DFT results

Task: estimate the r2SCAN result for HfTa$_{5}$B$_{4}$ (space group P4/m).
Answer: resistivity times mean free path along worst axis 15.3 ×10⁻¹⁶ Ω m²